First-principles data

According to r2SCAN+D4, a sheet of InSbS (space group C2/m) (1 layer) has an effective mass of electrons of 0.27 m_0.
At the r2SCAN+D3(BJ) level, a sheet of Ga2TeSe (space group C2/m) (3 layers) (remark: doubtful) shows an effective mass of electrons of 0.22 m_0.
According to r2SCAN+D3(BJ), monoclinic O6 Sb2 U1 (space group No. 12) (remark: doubtful: the result may have an error that comes from the set-up or the analysis) has an effective mass of electrons of 6.99 m_0.
According to PBEsol+D3(BJ)+U, tetragonal ordered ZnSe0.75Te0.25 (space group No. 121) has an effective mass of electrons of 0.11 m_0.
At the PBEsol level, orthorhombic As2 Cs1 Na1 Pt1 (space group No. 63) (remark: doubtful) shows an effective mass of electrons of 0.39 m_0.
At the r2SCAN level, monoclinic Al2 Se5 (space group No. 12) shows an effective mass of electrons of 0.30 m_0.
At the rVV10 level, a sheet of SnGeSe2 (space group P21/c) (1 layer) (remark: doubtful: it relaxed to a cell whose proportions differ from the given one's by over 8%) shows an effective mass of electrons of 0.18 m_0.
According to HISS+SOC, tetragonal Al1 Hf1 Nb1 O6 (space group No. 102) has an effective mass of electrons of 1.20 m_0.
According to GAM, MgCd2Zn2S5 (space group Cm) has an effective mass of electrons of 0.21 m_0.
According to PBEsol, Al5Ga3Ge4O20 (space group P1) has an effective mass of electrons of 0.36 m_0.
At the HSE06 level, rhombohedral ordered GeTe0.25Se0.75 (space group No. 166) (remark: doubtful: the gap is so narrow that the bands may be inverted) shows an effective mass of electrons of 0.24 m_0.
At the PBEsol level, orthorhombic Cl1 I1 O4 Pb2 Sb2 (space group No. 38) (remark: doubtful: two programs disagree under PBEsol) shows an effective mass of electrons of 0.32 m_0.
According to LDA, tetragonal Ca1 H4 K1 Rb1 (space group No. 107) (remark: doubtful) has an effective mass of electrons of 1.10 m_0.
At the r2SCAN level, triclinic Cd3 Hg1 Mg1 Se1 Te4 (space group No. 1) shows an effective mass of electrons of 0.10 m_0.
At the HSEsol level, tetragonal Ca1 N2 Si1 (space group No. 122) shows an effective mass of electrons of 1.13 m_0.
According to MS-PBEl, a sheet of Sn3S4Se2 (space group R3) (3 layers) has an effective mass of electrons of 0.37 m_0.
According to HSE06, a 2D slab of orthorhombic Mg1 Mo1 O6 Te1 (space group No. 18) (2L) has an effective mass of electrons of 1.07 m_0.
According to vdW-DF3-opt1, a sheet of ZrS2 (space group R-3m) (2 layers) has an effective mass of electrons of 0.45 m_0.
At the r2SCAN level, orthorhombic Al3 As3 Ga1 In1 Sb2 (space group No. 21) shows an effective mass of electrons of 0.09 m_0.
At the r2SCAN level, monoclinic Cd2 S1 Se5 Zn4 (space group No. 8) shows an effective mass of electrons of 0.12 m_0.
At the rVV10 level, a 2D slab of orthorhombic In1 Sb1 Sn2 Te5 (space group No. 36) (1-layer-thick film) shows an effective mass of electrons of 0.40 m_0.
At the optB88-vdW level, monoclinic Al1 Na1 Se2 (space group No. 12) shows an effective mass of electrons of 0.27 m_0.
According to PBEsol, monoclinic Ge1 O8 Si1 Sr4 (space group No. 7) has an effective mass of electrons of 0.42 m_0.
According to mBEEF, tetragonal As4 Be1 Mg1 Pb1 Sn1 (space group No. 82) has an effective mass of electrons of 0.06 m_0.
According to PBEsol, rhombohedral Br1 I1 K2 O6 (space group No. 160) has an effective mass of electrons of 0.51 m_0.
At the PBEsol level, triclinic S2 Se2 Te1 Zn5 (space group No. 1) shows an effective mass of electrons of 0.11 m_0.
At the TM level, rhombohedral Al1 Sb1 Te1 Zn1 (space group No. 160) shows an effective mass of electrons of 0.13 m_0.
At the LDA level, monoclinic Al5 As2 N3 (space group No. 5) shows an effective mass of electrons of 0.28 m_0.
According to rVV10, rhombohedral Te1 Zn1 (space group No. 166) has an effective mass of electrons of 0.11 m_0. Experimentally, Te1 Zn1 (cubic (Td), F-43m) has an electron mass of 0.12 m_e (single crystal).
At the BLYP level, orthorhombic Cs3 F1 H2 (space group No. 71) (remark: doubtful) shows an effective mass of electrons of 0.82 m_0.
According to LAK, NiO2 (space group R-3m) has an effective mass of electrons of 0.90 m_0.
At the rVV10 level, monoclinic Mo4 S2 Se5 Te1 (space group No. 6) (remark: doubtful) shows an effective mass of electrons of 0.65 m_0.